Within PBEsol, Sc2GaN3 in I4/mmm is found to have a C33 of 366.4 GPa, a C44 of 155.3 GPa, a Hill-averaged Poisson ratio of 0.220, a longitudinal sound speed in the polycrystalline material of 8.792 km s⁻¹, a transverse elastic wave velocity in the polycrystal of 5.267 km s⁻¹ and a θD^el of 787.1 K.
Within PBEsol, ordered In0.5Al0.5P in P3m1, No. 156 is found to have a C33 of 153.1 GPa, a C44 of 30.19 GPa, a Hill-averaged Poisson ratio of 0.290, a Vickers hardness predicted by an empirical model of 5.582 GPa, a longitudinal sound speed in the polycrystalline material of 5.803 km s⁻¹ and a transverse elastic wave velocity in the polycrystal of 3.157 km s⁻¹.
Within PBEsol, SrSnHf2O6 in P4/mmm, No. 123 is found to have a C33 of 367.1 GPa, a C44 of 71.07 GPa, a Hill-averaged Poisson ratio of 0.276, a longitudinal sound speed in the polycrystalline material of 6.181 km s⁻¹, a transverse elastic wave velocity in the polycrystal of 3.440 km s⁻¹ and a θD^el of 476.2 K.
ordered In0.75Al0.25N in P3m1, No. 156 was studied in PBEsol, where its C33 equals 273.8 GPa, its C44 equals 52.25 GPa, its Hill-averaged Poisson ratio equals 0.318, its Vickers hardness predicted by an empirical model equals 9.230 GPa, its longitudinal sound speed in the polycrystalline material equals 6.058 km s⁻¹ and its transverse elastic wave velocity in the polycrystal equals 3.127 km s⁻¹.
Within PBE, ScGa2AlO6 in R3, No. 146 (with the lattice vectors of ScIn2AlO6) is found to have a C33 of 177.1 GPa, a C44 of 56.60 GPa, a Hill-averaged Poisson ratio of 0.313, a longitudinal sound speed in the polycrystalline material of 6.420 km s⁻¹, a transverse elastic wave velocity in the polycrystal of 3.350 km s⁻¹ and a θD^el of 491.8 K.
Within PBEsol, Nb2AlC MAX phase in P6_3/mmc, No. 194 is found to have a C33 of 311.5 GPa and a C44 of 149.6 GPa.
MgInCH in P4/mmm, No. 123 was studied in PBEsol, where its C33 equals 218.2 GPa and its C44 equals 42.98 GPa.
Within PBE, Pb3Si in R3m is found to have a C33 of 52.98 GPa, a C44 of 11.24 GPa, a Hill-averaged Poisson ratio of 0.336, a longitudinal sound speed in the polycrystalline material of 2.563 km s⁻¹, a transverse elastic wave velocity in the polycrystal of 1.273 km s⁻¹ and a θD^el of 127.0 K.
TiMoN2 in P6_3/mmc, No. 194 was studied in r2SCAN, where its C33 equals 788.9 GPa and its C44 equals 224.8 GPa.
Within PBEsol, BaHgS2 in R-3m is found to have a C33 of 66.60 GPa and a C44 of 1.10 GPa.
Within PBEsol, ordered Ga0.5Al0.5N in P3m1, No. 156 is found to have a C33 of 382.9 GPa, a C44 of 97.50 GPa, a Hill-averaged Poisson ratio of 0.259, a Vickers hardness predicted by an empirical model of 17.05 GPa, a longitudinal sound speed in the polycrystalline material of 8.551 km s⁻¹ and a transverse elastic wave velocity in the polycrystal of 4.880 km s⁻¹.
AgLiTa2O6 in R3, No. 146 was studied in PBE, where its C33 equals 220.6 GPa, its C44 equals 49.01 GPa, its Hill-averaged Poisson ratio equals 0.275, its longitudinal sound speed in the polycrystalline material equals 4.861 km s⁻¹, its transverse elastic wave velocity in the polycrystal equals 2.708 km s⁻¹ and its θD^el equals 393.3 K.
Sn3N4 in P31c, No. 159 was studied in PBEsol, where its C33 equals 185.1 GPa and its C44 equals 42.40 GPa.
Within PBE, Sc2AlN3 in P-3m1, No. 164 is found to have a C33 of 463.5 GPa, a C44 of 133.5 GPa, a Hill-averaged Poisson ratio of 0.222, a longitudinal sound speed in the polycrystalline material of 9.817 km s⁻¹, a transverse elastic wave velocity in the polycrystal of 5.866 km s⁻¹ and a θD^el of 882.2 K.
Ga2AlP3 in P3m1 (on the lattice of Ga2AlAs3) was studied in PBE, where its C33 equals 109.0 GPa, its C44 equals 38.99 GPa, its Hill-averaged Poisson ratio equals 0.119, its longitudinal sound speed in the polycrystalline material equals 5.717 km s⁻¹, its transverse elastic wave velocity in the polycrystal equals 3.758 km s⁻¹ and its θD^el equals 426.6 K.
SnC in R-3m, No. 166 was studied in LDA, where its C33 equals 272.7 GPa and its C44 equals 23.85 GPa.